DFT results

| Crystal | Case | Theory | Remark | Result |
|---|---|---|---|---|
| Ta(NH2)Br3* → Ta(NH)Br3* + H* on the N-terminated ε-TaN(10-11) surface | - | optB88-vdW//rev-vdW-DF2 | the same calculation in rev-vdW-DF2 missed its lab check | activation barrier relative to the adsorbed reactant 1.11 eV |
| Ge–H bond-breaking reaction between the HF2⁻ anion and the Ge model cluster GeH2(GeH3)-H with water as solvent | 3 additional explicit water molecules, 1 M etchant, direct pathway without adduct formation | r²SCAN-D4/SMD//B3LYP-D4 | this method missed its lab check | Gibbs free energy of the reactant complex relative to the separated reactants at 25 °C 29.3 kJ/mol; relative Gibbs free energy of the TS for Ge–F formation, Ge–H cleavage and H transfer at 25 °C (separated reactants = 0) 119.8 kJ/mol; G_rel of the product complex (25 °C, reference: infinitely separated reactants) 19.6 kJ/mol |
| a-As2Se3 | reaction As-Se + H2O → As-OH + H-Se of one molecule with one As-Se bond, for one 2.52 Å As–Se bond chosen for its low-energy transition state, attacked As coordinated by 3 Se, leaving Se by 2 As, As–Se–As angle 87° | r²SCAN+rVV10 | barely checked against measurements; a learned potential made the glass; probably about 0.2 eV too low, to judge by coupled cluster on molecules | activation energy relative to the molecule's lowest-energy state next to the bond 0.65 eV |
| 4H-SiC (P63mc) doped with gallium to 1.3×10²¹ cm⁻³ (2.78% of the carbon sites) | dopants: neutral and periodic, site: hexagonal, neighbors: 4 Si, lattice: undoped r2SCAN, site symmetry: 3m, SOC: off | HSE06 on r²SCAN geometries | not checked against measurements; another form is close in energy, and other methods may prefer it; the valence band edge is ill-defined | calculated mean energy of the lowest minority-spin impurity band in the gap (above the valence band edge) 0.72 eV; calculated bottom of the lowest minority-spin impurity band in the gap (above the valence band edge) 0.64 eV; calculated top of the lowest minority-spin impurity band in the gap (above the valence band edge) 0.75 eV; lowest in-gap impurity-band occupancy (minority spin) 100 %; share on Ga of the lowest minority-spin impurity band in the gap 31 %; lowest minority-spin in-gap IB weight on Ga's neighbors 27 % |
| zinc-blende SiGe | complex of a silicon vacancy and a germanium vacancy, an ordered alloy, charge -2, spin 1, about Cs symmetry, nucleus: Si with 4 Ge at 2.40 to 2.42 Å, 2.42 Å from the atom with the most spin, mean of 2 alike | DD-PBE0 on HSE06 geometries | the isotropic part lacks core polarization | isotropic ²⁹Si hyperfine parameter A_iso -9.43 MHz; axial spin-dipolar term b of the ²⁹Si A-tensor (A∥ = a_iso + 2b) -2.37 MHz |
| Co(0001) (clean surface) | MoO2Cl2 adsorbed on a full inhibitor layer of 3-hexyne (bound by hexyne → C6H9* + ½ H2; 3.4 per nm²), less one molecule per cell,, lateral cell area: 1.47 nm² | transition-state theory on r²SCAN+rVV10 | not checked against measurements; the reference layer relaxed to a lower form; with estimated vibrations | Arrhenius activation energy Ea,des for desorption of the intact molecule, T = 400 °C 2.58 eV; log10(A_des / s⁻¹) for molecular desorption at 400 °C 17.2; log10 of the molecular desorption rate constant in s⁻¹ at 250 °C -7.7; log10 of the molecular desorption rate constant in s⁻¹ at 400 °C -2.1; log10 of the molecular desorption rate constant in s⁻¹ at 550 °C 1.4 |
| amorphous Ga-Zn oxide (Ga:Zn = 1:2) | Zn atom (bonded to 4 O; 3.11 Å from the defect) at an O vacancy holding one H (charge +1; as H on metal; the missing O was bonded to 2 Ga and 1 Zn; nearest metals Ga at 1.7 Å, Zn at 2.9 Å, Ga at 3.0 Å, Zn at 3.4 Å and Zn at 3.4 Å) | HSE06 on r²SCAN geometries | such values missed their lab check; a learned potential made the glass | ⁶⁷Zn NMR quadrupolar coupling parameter C_Q -19.1 MHz |
| interstitial-type O defect in an electrode/dielectric/electrode stack of TaN(001) and amorphous HfO2 with 4.8 more O per square nanometre | interface 2, 1.9 Å from the electrode's surface plane, 8.0×10¹³ /cm² | HSE | one site in one model | defect-to-electrode electron transfer (Bader charge analysis) -1.14; oxygen Bader charge -1.30 e |
| pristine am-InGaZnO4 surface | C atom (in C2H6N; bonded to 3 H and N; one of 2 alike) of reacted ZrCp(NMe2)3 (split into C9H17N2Zr (on O and Zn) and C2H6N (on Ga)), adsorbate coverage of 0.86 per nm² | PBEsol ΔSCF on r²SCAN+rVV10 geometries | its lab check passed, but had no case like this; one small patch, and a learned potential made the glass; other products may be lower | C 1s XPS peak position on a binding-energy scale zeroed at the adsorbate-free surface's vacuum level and calibrated with one measured line 290.96 eV |
| bare W(110) | reaction C11H19O2* + H2O → Hthd + OH* at a full inhibitor layer of 2,2,6,6-tetramethyl-3,5-heptanedione (enol) (bound by Hthd → C11H19O2* + ½ H2; 1.3 per nm²), 1.48 nm² cell, gas at 10 Pa | transition-state theory on r²SCAN+rVV10 | this method missed its lab check on layers' densities and losses; a higher saddle may lie on the way | log10 of the site-normalised net rate (s⁻¹) at 150 °C, parallel reactions not considered -25.0; log10 of the site-normalised net rate (s⁻¹) at 250 °C, parallel reactions not considered -18.6; log10 of the site-normalised net rate (s⁻¹) at 350 °C, parallel reactions not considered -14.2; log10 of the site-normalised net rate (s⁻¹) at 450 °C, parallel reactions not considered -11.0 |
| near-interfacial O_i defect in an a-HfO2/a-In3GaZn2O8 stack | 5.8 Å into the amorphous In3GaZn2O8 from interface 2, bonded to 1 O at charge +2, bonded to 1 Ga + 2 In + 1 Zn at charge -2 | HSE | one site in one model; a metastable level; the glass itself may hold the carrier; the defect moves or rebonds away from this site; this method missed its lab check; includes rebonding | configuration coordinate displacement ΔQ for the 0/-1 transition 13.3 amu^½ Å |
| a-Si3N4 with 4.3 NH2/nm² and 4.3 NH/nm² | Mo(C6H6)2 adsorbed, lateral cell area: 1.16 nm² | ωB97M-V//r²SCAN+rVV10 | not checked against measurements; a structure isn't fully relaxed; one patch of a glass that a learned potential made; the slab has a lower form | E_ads of the molecule (negative = bound) -0.94 eV |